Within HSE06 on r2SCAN geometries, an O atom (bonded to 3 In and 1 Ga; 3.26 Å from the defect) at an O vacancy (charge 0; the missing O was bonded to 3 In and 1 Ga; nearest metals In at 1.9 Å, In at 2.0 Å, In at 2.5 Å, Ga at 2.5 Å and Ga at 2.9 Å) in InGaZnO$_4$ in the amorphous phase (remark: such values missed their lab check; a learned potential made the glass) is found to have a C_Q (e²qQ/h) of ¹⁷O of 2.18 MHz.